Computed values

Compound & Symmetry & System & Method & Remark & Result \\
\hline
HNMe2 adsorbed on 4H-SiC(000-1), with one H on each top C atom & - & non-dissociative adsorption, θ = 1.02 nm⁻² & rev-vdW-DF2//r²SCAN+rVV10 & not checked against measurements & Ead (negative values indicate attraction to the surface) -0.29 eV \\
the reaction SiCl2CH3* → CH3* + SiCl2* on Mo/Si-terminated tetragonal MoSi2(110) & - & - & RPBE//rev-vdW-DF2 & not checked against measurements & reaction energy with each species adsorbed separately 0.57 eV \\
rock-salt PbSe & #225 & interstitial Mn atom & DD-RSH-CAM & this charge state isn't settled & shortest Mn–Se bond length, q = +2 2.60 Å \\
HfO2(-111) (monoclinic, fluorinated, F coverage 18.3 nm⁻²) & - & F atom (bonded to C; one of 2 alike) of intact adsorbed CHF3, adsorbed at an areal density of 0.76/nm² & r²SCAN ΔSCF on r²SCAN+rVV10 geometries & not checked against measurements; the surface is metastable, as it has a lower form & F 1s binding energy shift relative to F bonded to C in gas-phase CHF3 -0.15 eV; initial-state contribution to the F 1s core-level shift relative to F bonded to C in gas-phase CHF3 1.02 eV; electronic relaxation part of the fluorine 1s XPS shift, referenced to F attached to C in CHF3 vapour -1.17 eV \\
AlAs & #216 & Al primary knock-on atom (PKA), PKA bonded to 4 As, 144-atom supercell, T = 0 K, recoil about 3° off [-1-1-1] and 68° from the direction to a bonded neighbor, impact parameter 2.1 Å with the As atom 4.2 Å ahead & r²SCAN molecular dynamics & not checked against measurements; from the kinematics of one head-on collision with a free atom & E_min of Xe ions to transfer Ed (any surviving defect) 15.4 eV; knock-on threshold Eth (incident electron energy, any stable defect) 97.5 keV \\
protolytic cleavage of a ligand from MoBr4 by CH3CH(CH3)OH yielding Mo(CH3CH(CH3)O)Br3 and HBr in the gas phase & - & - & ωB97X-D3(BJ) & - & Mo-O bond length in the first product (bond formed by the reaction) 1.82 Å; Mo–O Mayer bond order in the first product (new bond) 1.08; partial atomic charge (Hirshfeld) on Mo in product 1 0.58 e; length of the newly formed H–Br bond in the second product 1.42 Å; H–Br Mayer bond order in the second product (new bond) 0.99 \\
N-vacancy–2H complex near the interface of a Si3N4 overlayer on the polar GaN faces & - & GaN(0001)/a-Si3N4, Ga face, interface 1, distance 1.5 Å into a-Si3N4 & hybrid DFT (HSE06) & one site in one model; the defect moves or rebonds away from this site; not checked against measurements & EB (positive = exothermic binding) from 2 atomic H, same charge +1 on both sides of the reaction 5.70 eV; EB (positive = exothermic binding) from 2 atomic H, same charge -1 on both sides of the reaction 4.75 eV; binding energy vs. 2 free H atoms (bound if > 0), Fermi energy at the centre of the GaN gap 5.70 eV; energy to remove 2 H atoms to the free-atom limit, Fermi level at the bottom of the GaN conduction band 4.75 eV \\
Ge(100)-(2×1), with one OH and one H on each dimer, and every OH on the same side of the row & - & etch step (*Ge)2(*GeH)Ge(OH) + H2O(g) → (*Ge)2Ge(OH)2 + *GeH2 (H2O breaking the Ge-Ge dimer bond), at the Ge that starts bonded to O at 1.80, Ge at 2.44, Ge at 2.45 and Ge at 2.51 Å, whose 2.51 Å bond breaks, 1.28 nm² cell & RPBE//r²SCAN+rVV10 & r2SCAN+rVV10 missed its lab check on barriers & energy barrier from the adsorbed reactants to the transition state 1.34 eV; relative TS energy (separated reactants = 0) 1.04 eV; reverse barrier height 0.63 eV \\
bixbyite In2O3 & - & Br-for-O substitution, spin-polarized, total moment 1 μB at charge state +2 and 0 μB at charge state +1 & DD-r²SCAN & - & ΔQ in the one-dimensional configuration coordinate diagram (+2/+1) 4.90 amu^½ Å; ΔR_max between charge states +2 and +1 0.29 Å \\
H adatom on CH3-precovered, Si-terminated NiSi2(111) (3.5 CH3 per nm²) & - & surface cell area 1.15 nm² & r²SCAN+rVV10//rev-vdW-DF2 & the same calculation in rev-vdW-DF2 missed its lab check on clean surfaces & ΔEf (vs. H2(g)) -0.34 eV; adsorption energy difference from the bare surface (positive if weaker) 0.07 eV \\
one Mg adatom at the A step of Cu(111), the step with a square microfacet & - & - & transition-state theory on PBEsol with r²SCAN+rVV10's prefactor & the same calculation in r2SCAN+rVV10 missed its lab check on barriers & per-path rate constant for interlayer hopping down the step at 25 °C 26000 s⁻¹; per-path rate constant for interlayer hopping down the step at 100 °C 1e+06 s⁻¹; per-path rate constant for interlayer hopping down the step at 250 °C 6.9e+07 s⁻¹; per-path rate constant for interlayer hopping down the step at 400 °C 7.1e+08 s⁻¹ \\
subsurface O interstitial in Ni-terminated δ-Ni2Si(100) & - & lattice setting b < a < c, 1.9 × 10¹⁴ O atoms/cm², most stable site at depth ≤ 2.15 Å & rev-vdW-DF2 & a whole plane shifted sideways, so it may depend on the slab's size & lowest of the three O normal-mode frequencies in a rigid host 340 cm^-1; median of the three oxygen vibration frequencies in the rigid-lattice approximation 386 cm^-1; O vibrational frequency (highest of three modes, frozen lattice) 485 cm^-1 \\
substrate-free ZrO2 film 5 cation layers thick, cut parallel to the (001) plane of the tetragonal P42/nmc crystal & - & bare slab, Miller indices for a 3.6 × 3.6 × 5.2 Å cell & r²SCAN on r²SCAN+rVV10 geometries & not checked against measurements; it may have no barrier to the lower form; only metastable & surface energy γ (mean of both faces) 1.4 J m-2; E − E(bulk monoclinic P21/c) 524.1 meV per cation; abs. face-to-face vacuum-level offset 0.01 eV \\
bare WC(0001), ending in W & - & ordered monolayer of the phosphonic acid C18H39O3P (R-PO(OH)2 → RPO3H* + ½ H2, R = octadecyl), coverage 4.55 molecules nm⁻², 1 per surface cell & rev-vdW-DF2 & not checked against measurements & reaction energy per molecule relative to the uncoated surface and gas-phase molecules (negative = favorable) -4.38 eV; reaction energy per unit area relative to the uncoated surface and gas-phase molecules (negative = favorable) -20.0 eV/nm²; substrate workfunction (WF) before SAM deposition 5.14 eV \\
Al3Hf & I4/mmm & free-standing 1.15 nm diameter [100] nanowire, D022 structure, 24 atoms per repeat, as Al18Hf6 & PBEsol on rescaled r²SCAN geometries & not checked against measurements; partly reconstructed from the ideal cut & excess energy with respect to bulk at 0 K 0.795 eV/atom; excess energy per unit nominal surface area at 0 K 2.16 J m-2 \\
non-crystalline Ga-Zn oxide of metal composition Ga:Zn = 1:1 & - & Ga atom (bonded to 4 O; 3.85 Å from the defect) at interstitial H (charge -1; as H on metal; nearest metals Zn at 1.7 Å, Ga at 1.8 Å, Zn at 2.6 Å, Ga at 2.7 Å and Zn at 2.7 Å) & DFT (r2SCAN) & such values missed their lab check; a learned potential made the glass; usually not the lowest form at this charge & ⁷¹Ga quadrupolar coupling constant C_Q 12.9 MHz; EFG asymmetry parameter η 0.79 \\
non-crystalline Ga-Zn oxide of metal composition Ga:Zn = 5:1 & - & Ga atom (neighbours O at 1.82, 1.84 and 1.95 Å; H at 1.55 Å; nearest metal Ga at 3.12 Å; 1.55 Å from the defect) at an O vacancy holding one H (charge +1; as H on metal; the missing O was bonded to 3 Ga; nearest metals Ga at 1.8 Å, Ga at 2.1 Å, Ga at 2.9 Å, Ga at 3.1 Å and Ga at 3.7 Å) & HSE06 on r²SCAN geometries & such values missed their lab check; a learned potential made the glass; includes a lasting rearrangement of the glass & ⁷¹Ga quadrupolar coupling constant C_Q -32.6 MHz; EFG asymmetry parameter η 0.79 \\
product complex (PC) of the gas-phase protolysis reaction ReF6 + (CH3)2NNH2 → Re(CH3N(CH3)NH)F5 + HF & - & spin-1/2 state & ωB97M-V//ωB97X-D3(BJ) & not checked against measurements; strong spin-orbit coupling is left out & enthalpy relative to the separated reactants at 298 K -138.4 kJ/mol \\
silicon dangling bond with two N neighbors and one O neighbor, near the interface between Si(001) and Si2N2O & - & 3.5 Å into the amorphous Si2N2O from interface 1, total charge 0, reaction: Si• + HF → Si-F + H & LC-ωPBE & one path at one site in one model; an end point may not be fully relaxed; not checked against measurements & E(separated products) − E(separated reactants) -0.75 eV \\
shorted capacitor of tetragonal (P4mm) BaTiO3 (001) on SrO-ended SrRuO3(001) and under SrO-ended SrMoO3(001) & - & 17 cation planes thick, ending in TiO2, cubic perovskite SrRuO3 and cubic perovskite SrMoO3 strained to fit the film, abrupt single-domain model, polarized away from the top interface, reached by spontaneous reversal from the opposite polarity & PBEsol with a finer k-mesh on r²SCAN+rVV10 geometries & the same calculation in HSE06 missed its lab check; sensitive to the k-mesh; sensitive to spin; a band edge is near the Fermi level in r2SCAN+rVV10, so carriers may spill into the film & conduction-band offset from the electrode Fermi level (P away from the interface) 0.19 eV; EC − EF at the interface that the polarisation points towards 0.05 eV; hole Schottky barrier height with polarization pointing away from the interface 1.63 eV; hole Schottky barrier height with polarization pointing toward the interface 1.77 eV \\
AlCl2* → AlCl* + Cl* on Rh(100) & - & - & optB88-vdW//rev-vdW-DF2 & the same calculation in rev-vdW-DF2 missed its lab check & Ea from the adsorbed reactant 0.03 eV \\
SiO2 on Si0.75Ge0.25(001) strained to Si & - & Ge vacancy (charge -1; spin moment 1 μB; 6.3 Å into the Si0.75Ge0.25 from the interface; nearest its centre are Si at 1.7 Å, Si at 2.0 Å and Ge at 2.0 Å) in a stack & PBEsol on HSE06 geometries & atoms' shifts narrowly missed their lab check; one small model of the interface; the alloy is an ordered stand-in & defect-induced initial-state Si 2p CLS of a single atom at 1.7 Å from the centre of the defect 0.53 eV; defect-induced initial-state Si 2p CLS of a single atom at 2.0 Å from the centre of the defect -0.25 eV; defect-induced initial-state Ge 2p CLS of a single atom at 2.0 Å from the centre of the defect -0.59 eV; defect-induced initial-state Si 2p CLS of a single atom at 2.4 Å from the centre of the defect -0.35 eV; defect-induced Si 2p core-level binding energy shift (initial-state approximation, single atom at 3.5 Å from the defect centre, lower-valued of 2 groups there) -0.23 eV; defect-induced chemical shift of the silicon 2p binding energy (initial state, one atom, higher-valued of 2 environments at 3.5 Å from the defect centre) -0.17 eV \\
single iridium adatom at a close-packed step of Nb(110) & - & - & DFT-PBEsol & the same calculation in r2SCAN+rVV10 missed its lab check on metal adatoms; one such structure, met by chance & adsorption energy from the free atom, once it has entered or rearranged the surface -9.387 eV \\
bare RuAl(110) surface & - & surface Al atom (bonded to 6 Ru and 3 Al, and to Ru of the adsorbate; 0.1 Å below the adsorbate-free surface's top heavy atom; one of 2 alike) beside intact adsorbed (2,4-dimethylpentadienyl)(ethylcyclopentadienyl)ruthenium, adsorbed at an areal density of 1.00/nm² & r²SCAN on r²SCAN+rVV10 geometries & partly dissociated, with a bond stretched by over 18% & ground-state Bader charge of Al 1.81 e; Bader atomic charge q(Al) in the core-hole final state, hole charge counted 0.36 e; initial-state ΔBE(Al 2p3/2) range across like atoms (max − min) 0.10 eV \\
NiAl & #221 & rhenium impurity atoms dissolved, chemical potentials bounded by the elemental phases or spontaneous vacancy formation, competing compounds not considered & DFT (r2SCAN) & this method missed its lab check & activation energy for Ni-vacancy-mediated diffusion at equilibrium under Ni-rich conditions, referenced to the most stable site 4.66 eV; equilibrium activation energy for diffusion by the Ni vacancy mechanism, relative to its most stable site (Al-rich limit) 3.60 eV \\
transition state in the aqueous cleavage of the Hf-N bond of HfF3-NH2 (a cluster model of the oxidised surface of a nitride of Hf) by water & - & 3 further explicit waters, in pure water, hydrolysis; at this point: Hf-N breaks & B3LYP-D4/C-PCM & - & Hf–N_LG distance (LG: leaving group) 3.061 Å; imaginary frequency magnitude 151 cm^-1 \\
gaseous Ru(SiCl3)Cl(CO)3 & - & - & ωB97X-D3(BJ) & - & magnitude of the dipole moment 2.96 D \\
InAs & #216 & uniaxial tension along [100] superimposed on a constant hydrostatic pressure of 8 GPa, other stress components relaxed, stress and strain relative to the hydrostatic state & DFT (r2SCAN) & - & σ_true (tension, ε = 15%) 10.3 GPa; σ_true (tension, ε = 17.5%) 12.4 GPa \\
AlSb & - & Se-for-Sb substitution & hybrid DFT (HSE06) & this method missed its lab check on levels & zero-phonon line for hole capture in charge state 0 1.56 eV; relaxation energy for hole capture in charge state 0 0.10 eV; peak emission energy Eem for hole capture at charge 0 (if radiative) 1.46 eV; free-to-bound emission linewidth at 300 K (hole capture in charge state 0) 0.17 eV \\
gaseous TaF4(NH2) & - & name: amidotetrafluorotantalum & binary-encounter-Bethe (BEB) theory on G0W0 levels//ωB97X-D3(BJ) & not checked against measurements & Maxwellian electron-impact ionization rate coefficient at Te = 2 eV 6e-17 m³/s; Maxwellian electron-impact ionization rate coefficient at Te = 3 eV 7.7e-16 m³/s; Maxwellian electron-impact ionization rate coefficient at Te = 5 eV 7.3e-15 m³/s; Maxwellian electron-impact ionization rate coefficient at Te = 10 eV 5.2e-14 m³/s \\
amorphous 10:1:1 indium-gallium-zinc oxide & - & 6 Zn atoms, undefected host, quenched structure no. 5 & DFT (r2SCAN) & not checked against measurements; a learned potential made the glass & mean initial-state Zn 1s BE shift of the 3 atoms with 4 O nearest neighbors (vs. the overall Zn mean) 0.16 eV; mean initial-state Zn 1s BE shift of the 3 atoms with 5 O nearest neighbors (vs. the overall Zn mean) -0.16 eV \\
gas-phase dissociative ionization e⁻ + CoH(cod) → CoH + cod⁺ + 2 e⁻ & - & cod: 1,5-cyclooctadiene & B2GP-PLYP-D3(BJ)//ωB97X-D3(BJ) & not checked against measurements; a ground state's spin is unsure; spin-contaminated; an electronic state is unsure & thermochemical reaction threshold ΔE(0 K) 10.20 eV \\